We ran MACE-MPA-0 (machine-learned potential) on RbZn4P3 (R-3m) and found that its incompressibility is 45 GPa.
We ran PET-OMat-S (machine-learned potential) on In3Au2Co2Sb3 (P3m1) and found that its incompressibility is 74 GPa.
We ran DFT (PBEsol) on ScB6As7 (R3) and found that its incompressibility is 112 GPa.
We ran PET-OMAD-S (machine-learned potential) on Nb4Zn3 (P6/mmm) and found that its incompressibility is 152 GPa.
We ran PET-OMat-S (machine-learned potential) on Nb3CrAl2Si2 (P3m1) and found that its incompressibility is 133 GPa.
We ran rev-vdW-DF2 on CaLiBi (P63/mmc) and found that its incompressibility is 33 GPa.
We ran DFT (PBEsol) on Pt2Pd3 (I4/mmm) and found that its incompressibility is 239 GPa.
We ran r2SCAN meta-GGA on HfTaFe4 (P-3m1) and found that its incompressibility is 169 GPa.